DFT results

| formula | space group | case | functional | remark | result |
|---|---|---|---|---|---|
| periodic (110) heterostructure of alternating B1-phase SrO and BaO layers | - | 2 and 2 cation planes in turn, stress-free, space group Pmmn, pseudocubic axes a ≤ b | PBEsol on r²SCAN+rVV10 geometries | this method missed its lab check | optical permittivity along a 4.09; optical permittivity along b 4.09; optical permittivity along c 4.14 |
| amorphous Ga2O3 | - | O atom (bonded to 3 Ga at 1.83 to 1.93 Å), defect-free, quenched sample 1 | LAK on r²SCAN geometries | such values missed their lab check; a learned potential made the glass | quadrupole coupling C_Q of ¹⁷O 5.40 MHz |
| Mo(110) (clean surface) | - | MoCl5 adsorbed on a full inhibitor layer of benzaldehyde (bound by benzaldehyde → C7H5O* + ½ H2; 2.0 per nm²), lateral cell area 1.54 nm², under 10 Pa of gas | transition-state theory on optB88-vdW//r²SCAN+rVV10 | not checked against measurements; with estimated vibrations | log10 of the equilibrium fractional coverage by the intact molecule, ignoring reactions (400 °C) 0.0 |
| alpha-aluminum(III) oxide | R3̄c | point defect Taᵢ, optimal growth conditions for doping, Ta at 0 eV on a chemical-potential scale where the pure element is 0 | r²SCAN with HSE06 band edges | a lower state may be missing; not checked against measurements | formation energy with Fermi level at valence band top (charge +2) 1.55 eV; formation energy with Fermi level at valence band top (charge +1) 6.80 eV; formation energy with Fermi level at valence band top (charge 0) 13.84 eV; formation energy with Fermi level at valence band top (charge -1) 21.33 eV; formation energy with Fermi level at valence band top (charge -2) 28.51 eV; formation energy with Fermi level at valence band top (charge -3) 36.61 eV |
| O vacancy with 2 added H atoms near the amorphous Al₂O₃/amorphous InGa₃Zn₂O₈ interface | - | 1.1 Å into the a-InGa₃Zn₂O₈ from interface 1 | r²SCAN | one site in one model; a lower structure may be missing; includes a wider rearrangement of the stack; not checked against measurements | binding energy (positive if bound) relative to 2 free H atoms (charge +2 before and after) 5.24 eV; binding energy (positive if bound) relative to 2 free H atoms (Fermi level at the CBM of amorphous InGa3Zn2O8) 5.24 eV |
| α-quartz silicon(IV) oxide | - | point defect Pd_{Si}, spin-polarized, total moment 2 μB at charge state 0 and 1 μB at charge state -1, not the lowest-energy structure but a metastable one at charge state 0 | r²SCAN | a lower state was found | mass-weighted displacement ΔQ between the charge states (0/-1) 4.31 amu^½ Å; largest displacement of an atom between the charge states (0/-1) 0.34 Å |
| monoclinic HfO₂(1̄11) hydroxylated to 2.3 bridged and 2.3 terminal OH groups/nm² | - | O atom (in C5H9O2; bonded to C, and to Hf of the surface; one of 2 alike) of reacted tBuCOOH (split into C5H9O2 (on Hf) and H (on O)), coverage = 0.76/nm2 | PBEsol ΔSCF on r²SCAN+rVV10 geometries | not checked against measurements; other products may be lower | core-level O 1s binding-energy shift (relative to O bonded to C in gaseous tBuCOOH) -0.79 eV |
| w-aluminium nitride | - | Ti_{Al}-Hᵢ complex, charge-state-specific ground-state geometry | HSE | not checked against measurements | lowest principal value of the elastic dipole (positive if it expands the crystal) (charge 0) 6.3 eV; middle principal value of the elastic dipole (positive if it expands the crystal) (charge 0) 7.4 eV; highest principal value of the elastic dipole (positive if it expands the crystal) (charge 0) 7.9 eV |
| epitaxial Al₀.₂₅Ga₀.₇₅N constrained to the in-plane lattice of its GaN(0001) substrate | - | model's 4 N atoms bonded to three Ga and one Al in the GaN in a stack | PBEsol on HSE06 geometries | atoms' shifts narrowly missed their lab check; one small model of the interface; the alloy is an ordered stand-in | mean initial-state N 1s binding-energy shift (relative to the mean line inside the GaN) -0.25 eV; lowest initial-state N 1s binding-energy shift (relative to the mean line inside the GaN) -0.25 eV; highest initial-state N 1s binding-energy shift (relative to the mean line inside the GaN) -0.25 eV |
| the reaction SiCH3* + H* → CH4* + Si* on Si-terminated C49-TiSi2(021) (axes a < c < b) | - | - | rev-vdW-DF2 | this method missed its lab check | activation barrier from the separately adsorbed reactants 2.09 eV |
| elementary step CH₃NC(CH₃)NC* + O* → CH₂NC(CH₃)NC* + OH* on Ru(101̄5) | - | - | rev-vdW-DF2 | - | C-H distance in the transition state (breaking bond) 1.42 Å; H-O distance in the transition state (forming bond) 1.26 Å; magnitude of the transition state's imaginary frequency (rigid slab) 1455 cm-1; net Bader charge on the adsorbate in the transition state -1.59 e; zero-point correction to the forward barrier -0.17 eV |
| Ir (iridium) | Fm3̄m | (111)[112̄] shear at a constant hydrostatic pressure of 4 GPa, other stress components relaxed, stress and strain relative to the hydrostatic state | GGA-PBEsol | past the first instability in r2SCAN | true shear stress (at 12.2% shear strain) 20.4 GPa; true shear stress (at 14% shear strain) 21.3 GPa; true shear stress (at 15.4% shear strain) 21.4 GPa; true shear stress (at 17.5% shear strain) 21.0 GPa; true shear stress (at 21% shear strain) 16.9 GPa |